ωB97X-D3(BJ) gives gaseous SbCl4⁺ (singlet, cation of: antimony tetrachloride) a vibrational zero-point energy of 0.153 eV, a lowest harmonic vibrational frequency of 110 cm⁻¹ and a maximum harmonic wavenumber ν̃_max of 471 cm⁻¹.
optB88-vdW//rev-vdW-DF2 predicts that the reaction Ru(tmm)(CO)2* → Ru(CO)2* + tmm* on Ru/Si-terminated CsCl-type RuSi(110) (tmm: trimethylenemethane) (remark: this method puts whole depositions too far uphill) has a ΔE_rxn (species adsorbed separately) of 0.11 eV.
r2SCAN+rVV10 gives wurtzite Al₀.₇₅Sc₀.₂₅N with Mg on 2.08% of the cation sites and O on 2.08% of the anion sites (stress-free, single Al₃₅Sc₁₂MgN₄₇O special quasirandom structure, collective polarization reversal through the hexagonal-BN-like intermediate) (remark: this method missed its lab check; real films switch at far lower fields) a forward-switching intrinsic Ec, from the steepest gradient of the energy–polarization path of 17.0 MV/cm and a homogeneous-switching coercive field from the path's steepest slope, backward of 16.6 MV/cm.
DD-r2SCAN + one-dimensional multiphonon theory with HSE06 coupling gives aluminum on the gallium site complexed with an oxygen-site vacancy in GaInO₄Zn [P2/m] (cation-ordered model, O sublattice site surrounded by 1 Ga + 3 In at 2.15 Å on average, spin moment 1 μB at charge +1 and 0 μB at charge 0, higher-energy local minimum at charge 0) (remark: one charge is never the lowest (negative U); the pair isn't bound at some charges; near or past the s-wave limit, so it only shows fast capture; such values missed their lab check badly, and real capture can be far faster) a direct MPE electron capture cross section at 300 K (initial charge +1) of 2.8e-12 cm².
B2GP-PLYP-D3(BJ)//ωB97X-D3(BJ) gives the C₂F₄⁻ + H dissociation channel of electron attachment to an isolated CHF₂CF₂ molecule (parent molecule: 1,1,2,2-tetrafluoroethyl radical) (remark: not checked against measurements) a thermochemical threshold Eth(0 K) of 2.18 eV.
a collision-limit estimate on r2SCAN-D4//PBE0-D3(BJ) predicts that the gas-phase reaction TeH(SH) → TeH + SH (remark: not checked against measurements; spin-orbit coupling is treated only roughly) has a log10 of the upper limit to the high-pressure-limit rate constant (s⁻¹) at 200 °C of -6.8, a log10 of the upper limit to the high-pressure-limit rate constant (s⁻¹) at 300 °C of -2.8 and a log10 of the upper limit to the high-pressure-limit rate constant (s⁻¹) at 400 °C of 0.0.
HSE06 (relaxed in HSE06) predicts that O-site vacancy in amorphous quaternary In–Ga–Zn–O, In:Ga:Zn = 1:1:2 (remark: a learned potential made the glass; not checked against measurements; the RPA puts such levels lower in energy) has a std. dev. over samples of the +2/0 transition energy level, most stable site for each charge of 0.15 eV.
ωB97M-V with measured sublimation enthalpies gives the reaction 1/2 [CoCl2]2(g) + 2 AlI3(g) → Co(s) + 2 AlClI2(g) + I2(g) (remark: this method missed its lab check) a ΔH_rxn(298 K) of -0.31 eV.
HSE06 hybrid DFT predicts that titanium on the silicon site in 3C-CSi [F4̄3m] (ground-state configuration in each charge state) (remark: not checked against measurements) has a ΔE^f (q = 0, hydrostatic, ΔV/V0 = -1.5%) of 115 meV, a ΔE^f (q = 0, hydrostatic, ΔV/V0 = +1.5%) of -112 meV, a formation enthalpy change of the defect in charge state 0 with -2% equibiaxial strain in the (001) plane of 183 meV, a formation enthalpy change of the defect in charge state 0 with +2% equibiaxial strain in the (001) plane of -217 meV, a formation energy relative to the unstrained crystal at -1% strain under [110] uniaxial stress, defect charge 0 of 50 meV and a formation energy relative to the unstrained crystal at +1% strain under [110] uniaxial stress, defect charge 0 of -57 meV.
r2SCAN meta-GGA gives S substituting for Al at the coincidence interface of Al3Sc(111) with Ta-terminated WC-type TaN(0001) (most stable site, one solute atom per 0.87 nm², matched at 1:4 surface cells, rotated by 0°, TaN strained by -1.6% and -1.6%) (remark: an idealized interface, with no sites tried inside the TaN) a closest S-Sc separation at the solute atom of 2.67 Å, a closest S-Al separation at the solute atom of 2.92 Å, a Q_Bader(S solute) of -1.42 e and a S solute Voronoi volume of 17.5 Å³.
r2SCAN+rVV10 gives a fully strained (unrelaxed in-plane) epitaxial Ag layer on Pd(110) (θ = 2 ML) (remark: the program warned about an electronic state; the slab's magnetism may be an artefact) a WF of 4.20 eV, a minimum interatomic distance between the first monolayer and substrate Pd of 2.79 Å, an average Bader charge of the first-layer atoms of 0.07 e, a magnitude of the Hirshfeld spin population N↑ − N↓ per atom in the top layer of 0.01 μ_B and a top-layer εd relative to EF of -4.23 eV.
LC-ωPBE-D3(BJ)/SMD//B3LYP-D4 with no outer waters predicts that the aqueous conversion of [Zn(C4H5NO4)(H2O)3] (octahedral, singlet, ligand bound by 1 amine N and 2 carboxyl O) to [Zn(C4H5NO4)(H2O)4] (octahedral, singlet, ligand bound by 1 amine N and 1 carboxyl O) (balanced by liquid water; ligand, in any protonation state: iminodiacetate) (remark: not checked against measurements) has a standard Gibbs free energy change at 25 °C of 37.7 kJ mol⁻¹.
HSE06 hybrid DFT predicts that scandium on the titanium site in rutile (O₂Ti) (remark: less sure for a partly filled d or f shell; the host's gap is unsure; not checked against measurements) has a (-1/+1) thermodynamic transition level above the valence band edge of 0.34 eV and a (-1/+1) thermodynamic transition level below the conduction band edge of 3.07 eV.
PBEsol at r2SCAN's lattice gives aluminum on the indium site complexed with carbon on the oxygen site in cubic In₂O₃ (charge +2, C1 symmetry, local vibrational mode: the highest of 7) (remark: its lab check passed, but had no case like this; the structure may be metastable in r2SCAN) a mode frequency (harmonic) of 1371 cm⁻¹.
r2SCAN+rVV10 gives the band of the twist of CH2 bonded to C and N (2 modes per cell) at the reacting site after the step O-H* + O-Hf(NEtMe)3* → (O)2Hf(NEtMe)2* + HNEtMe (earlier: Hf(NEtMe)4 binds at O-H and loses NEtMe as HNEtMe) on amorphous SiO₂ with 4.1 OH/nm² (cell covering 1.5 square nanometres) (remark: one small patch, and a learned potential made the glass; the product may have lower forms) a weight of the assigned motion in the band of 54 %.
HSE06 + Boltzmann transport with a constant mean free path gives B₂CaRh₃ [P6/mmm] (r2SCAN-relaxed structure) (remark: not checked against measurements) a three-axis average of the transverse orbital MR at a field-mean free path product of 100 T nm of 1.7 %, a three-axis average of the transverse orbital MR at a field-mean free path product of 1000 T nm of 44 %, an orbital LMR at B × MFP = 100 T nm (mean of three axes) of 0.33 % and an orbital LMR at B × MFP = 1000 T nm (mean of three axes) of 8.5 %.
DFT (PBEsol) gives Zn and Nb co-doped wurtzite GaN (4.17% and 2.08% of cation sites, respectively) (no applied stress, one SQS realization with cell contents Ga₄₅Zn₂NbN₄₈, uniformly poled (one domain)) (remark: the same calculation in r2SCAN+rVV10 missed its lab check) a piezoelectric modulus d33 of 3.0 pm/V, a piezoelectric modulus d31 of -1.5 pm/V, a piezoelectric modulus d15 of -3.2 pm/V and an effective piezoelectric coefficient d33,f of a clamped film along c of 2.16 pm/V.
HSE06 ΔSCF on r2SCAN+rVV10 geometries gives a C atom (in C6H15HfN2; bonded to 3 H and C; C-C 1.51 Å) of the adsorbed product of the step O-Hf(NEtMe)3* → O-Hf(NEtMe)(NMeCHMe)* + HNEtMe (earlier: Hf(NEtMe)4 binds at O-H and loses NEtMe as HNEtMe) on hydroxylated monoclinic HfO2(-111), with 2.3 terminal OH and 2.3 bridging OH per nm² (coverage 0.76 per nm²) (remark: its lab check passed, but had no case like this; the product may have lower forms) a C 1s binding energy (referenced to the vacuum level of the adsorbate-free surface, calibrated to one measured line) of 289.61 eV.
DFT (PBEsol) gives interstitial Cl in a stack of amorphous Al2O3 between Mo(110) electrodes with 6.2 more O per nm² (2.2 Å from the electrode's outer plane at interface 1, 8.9×10¹³ per cm²) (remark: one site in one model; includes another atom's leaving its site; another form of the defect shifts it differently; only its sign was checked against measurements) a shift of the metal/oxide barrier for electrons (positive toward higher effective work function) of 0.34 eV.
HSE06-D3(BJ)//r2SCAN+rVV10 gives the reaction MoCl5 → MoCl4* + Cl* at a full inhibitor layer of acetic acid (bound by AcOH + OH* → C2H3O2* + H2O; 3.9 per nm²), less one molecule per cell, on amorphous Ta₂O₅ with 4.7 OH/nm² (cell footprint 1.27 nm²) (remark: not checked against measurements; one patch of a glass that a learned potential made; the slab has a lower form) a transition-state energy referenced to the reactants at infinite separation of -0.95 eV and an activation energy from the adsorbed state of 0.86 eV.
HSE06-D3(BJ)//r2SCAN+rVV10 gives the reaction In(CH3)2* + F* + CH4(g) → In(CH3)3* + HF(g) at a top In atom (originally bonded to 6 F) on InF₃(011̄2) (simulation cell with a 1.17 nm² cross-section parallel to the surface) (remark: not checked against measurements; a state may be metastable) a ΔE_uptake of the ligand of 1.88 eV.
HSE06 hybrid DFT gives In substituting for Se in free-standing monolayer 2H-MoSe₂ (remark: not checked against measurements) a ΔHf for q = 0 with solid In and solid Se as reservoirs of 2.90 eV.
r2SCAN meta-GGA gives P on Al's site in α-Al2O3 [R-3c] (in its lowest form at each charge) (remark: the supercell may bias an open shell's anisotropy; not checked against measurements) a sensitivity of the defect formation energy to biaxial tensile strain in the (001) plane, charge state -1, electron chemical potential at the VBM of -388 meV/% and a rate of change of formation energy with axial tensile strain, stress applied along [100] only, charge -1, electron chemical potential at the valence band maximum of -137 meV/%.
transition-state theory on CCSD(T)//PBE0-D3(BJ) gives the gas-phase reaction Zn(OMe)2 + HF → ZnF(OMe) + MeOH (remark: not checked against measurements; the saddle lies below the separated products; the reactants first form a complex; the barrier from the reactants' complex may be much higher; at the collision or kT/h limit) a common logarithm of the pseudo-unimolecular rate constant in s⁻¹ at 300 °C with the co-reactant at 100 Pa of 6.9.